We ran r2SCAN meta-GGA on Pt_In in indium niobate (InNbO4) in P2/c, monoclinic (substitution level 1/8) and found that its total magnetic moment per cell is 1 μ_B and its maximum site-projected spin moment is 0.538 μ_B.
When Ti_Sc in Mg2ScTaO6 in R3, rhombohedral (substitution level 1/4) is calculated with r2SCAN meta-GGA, the total magnetic moment per cell is 1 μ_B and the maximum site-projected spin moment is 0.704 μ_B.
When a neutral F interstitial in BaUO4 in Pbcm (24-atom cell) is calculated with SOGGA11, the total magnetic moment per cell is 1 μ_B and the maximum site-projected spin moment is 0.501 μ_B.
When Mn substituting for Li in Li2O in Fm-3m (1 in 32) is calculated with r²SCAN+rVV10 (remark: doubtful), the total magnetic moment per cell is 4 μ_B.
We ran DFT (PBEsol) on Cl_Te in Li8N2Te in I4_1md, tetragonal (substitution level 1/4) (remark: doubtful: the moment doesn't fit the electron count, so bands are partly filled on this k-mesh) and found that its total magnetic moment per cell is 0.889 μ_B and its maximum site-projected spin moment is 0.037 μ_B.
We ran r2SCAN meta-GGA on Ta_W in Mg3WO6 in P2_1/c, monoclinic (substitution level 1/4) and found that its total magnetic moment per cell is 1 μ_B and its maximum site-projected spin moment is 0.222 μ_B.
When Pt_Ag in silver tricyanomethanide (AgC4N3) in Ima2, orthorhombic (substitution level 1/6) is calculated with rVV10, the total magnetic moment per cell is 1 μ_B and the maximum site-projected spin moment is 0.372 μ_B.
When As_C in Y2CBr2 in R-3m, rhombohedral (substitution level 1/7) is calculated with HSE12 (remark: doubtful), the total magnetic moment per cell is 0.500 μ_B and the maximum site-projected spin moment is 0.028 μ_B.